Calculated properties

Ti₂InS [R3m], neutral Oᵢ defect, 28 atoms per supercell
functional: r2SCAN
max. displacement of host atoms: 0.210 Å

Pb2SnS2Te [P-3m1]
functional: PBEsol
elastic constant C44: 49.76 GPa
Hill-averaged Poisson ratio: 0.260
polycrystalline longitudinal sound velocity: 3.601 km s⁻¹
transverse sound velocity vt of the polycrystalline aggregate: 2.051 km s⁻¹
θD^el: 225.5 K

AcHO₂ [P2₁], Sc_Ac defect, sublattice concentration 1/8
functional: HSE06
calculated largest eigenvalue gap in the neighborhood of the Fermi level: 4.989 eV
calculated energy of the lowest unoccupied state relative to the highest occupied state: 4.989 eV

Sc₂Te₃ [P1̄], Bi_Te defect (4-fold site), sublattice concentration 1/18
functional: LDA
remark: doubtful: it includes the strain energy of another functional's geometry
substitution energy E_sub: 1.8 eV

SrCaMnSe₃ [Cmcm]
functional: r²SCAN+rVV10
remark: not the ground state
largest local spin magnetic moment μ_spin: 4.314 μ_B

(001) BaSnO₃ surface [C2/c], 11.0-Å-thick slab
functional: HSE06
EA: 2.2 eV
observed: BaSnO3 (Pm-3m): electron affinity 3.91 eV

(112̄0) YScCTe surface [P6₃mc], 9.2-Å-thick slab
functional: HSE06
calculated lowest direct bandgap: 1.079 eV

MgIrRhAl [F4̄3m], neutral Ir_Mg defect, 32 atoms per supercell
functional: r2SCAN
mean outward relaxation of the nearest neighbours around the defect: -0.015 Å
max. displacement of host atoms: 0.037 Å

(101) SrGa₆ surface [P4/nbm], 11.9-Å-thick slab
functional: HSE06
calculated band gap: 0.0 eV

LaCu2P2 [P-3m1]
functional: HSE06
calculated band gap: 0.0 eV

CrVO4-type InPO₄ [Cmcm], Hg_In defect, sublattice concentration 1/8
functional: SCAN+rVV10
net spin magnetisation per cell: 1 μ_B
largest local spin magnetic moment μ_spin: 0.202 μ_B

Ta₂V₃W [R3̄m]
functional: HISS+SOC
mean density of states in a window of roughly ±0.4 eV centred on EF: 0.397 states/eV per atom

SrCa₃Mg₄ [P4/mmm], Zr_Ca defect (site 1 of 3), 16.7% Zr-doped
functional: HSE06
mean density of states in a window of roughly ±0.4 eV centred on EF: 0.655 states/eV per atom

Zn₅SeTe₄ [I4̄]
functional: TPSS
remark: doubtful: it includes the strain energy of another functional's geometry
formation enthalpy: -0.5 eV/atom

Ni₈Al [I4/mmm]
functional: HISS
largest local spin magnetic moment μ_spin: 0.792 μ_B

Ta2Pd18In3Ga [I4/mmm]
functional: MACE-MPA-0 (machine-learned potential)
bulk modulus: 161 GPa

(101̄1) Pd₇Ag₆ surface [R3̄m], 13.3-Å-thick slab
functional: HSE06
mean density of states in a window of roughly ±0.2 eV centred on EF: 0.417 states/eV per atom

NiCuSn2 [Pmma], Zn substituting for Ni, 1 in 8
functional: PBEsol
substitution energy E_sub: 0.7 eV

(112̄0) HgZn₂S₃ surface [P3m1], 9.7-Å-thick slab
functional: PBEsol
EA: 4.3 eV

SrPdGe₃ [I4mm], neutral Xeᵢ defect, 25 atoms per supercell
functional: r²SCAN+D3(BJ)+SOC
mean density of states in a window of roughly ±0.4 eV centred on EF: 0.290 states/eV per atom

chalcopyrite CuAlS₂, vanadium substituting for Cu, sublattice concentration 1/10
functional: HSE06
a-axis lattice constant: 5.381 Å
c: 10.42 Å
average of the 4 shortest interatomic distances from the doping site: 2.445 Å
volume change per atom: 0.969 %

Ru4Ni3 [C2/m]
functional: PBEsol
bulk modulus: 295 GPa

orthorhombic V₂O₅ [Pmmn], Re_V defect, sublattice concentration 1/8
functional: HSEsol
remark: doubtful
calculated largest eigenvalue gap in the neighborhood of the Fermi level: 1.344 eV
observed: undoped V2O5 (Pmmn): band gap 2.35 eV

Zn2Ge2TeSe [Pm]
functional: LDA
V/N: 20 Å³ per atom

AuBiTe [P213]
functional: r2SCAN
mean density of states in a window of roughly ±0.4 eV centred on EF: 0.420 states/eV per atom

TiSnTaSe₆ [P3m1], Pb_Sn defect, sublattice concentration 1/4
functional: LDA
remark: doubtful: it includes the strain energy of another functional's geometry
substitution energy E_sub: 1.2 eV

Hf2ZrS4Se2 [P-3m1], neutral Se vacancy, 36-atom cell, from the pure elements
functional: rev-vdW-DF2
remark: doubtful
E_form: 3.2 eV

(101̄0) ZrIrP surface [P6̄2m], 16.6-Å-thick slab
functional: PBEsol
remark: doubtful: the cell's symmetry or starting geometry may have kept it from a lower structure
surface energy σ: 2.4 J/m2

La₁₄InSn [P4/mmm], neutral V_La defect (site 1 of 5), 32 atoms per supercell
functional: PBEsol
mean density of states in a window of roughly ±0.4 eV centred on EF: 1.378 states/eV per atom

(100) Sn₃O₄ surface [Pbam], 7.3-Å-thick slab
functional: HSE06
calculated lowest direct bandgap: 1.728 eV

MgHgCdTe₃ [P3m1], Cu_Cd defect (site 2 of 2), 16.7% Cu-doped
functional: HSE06
remark: doubtful: a missing or small moment may come from starting with too little spin, or none
net spin magnetisation per cell: 0.000 μ_B
largest local spin magnetic moment μ_spin: 0.000 μ_B

La₆IrP₂Se₃ [P1̄], neutral Hᵢ defect, 36 atoms per supercell
functional: PBEsol
mean density of states in a window of roughly ±0.4 eV centred on EF: 0.477 states/eV per atom